## MoSe2 on ZrSe2
r²SCAN+rVV10 with HSE06 band edges results
remark: this method failed a lab check: barrier for holes
hole barrier from the lower sheet into the upper: -0.332 eV

## GaS/PtO2 van der Waals heterostructure
r²SCAN+rVV10 with HSE06 band edges results
remark: this method failed a lab check: barrier for holes
hole barrier from the lower sheet into the upper: -1.38 eV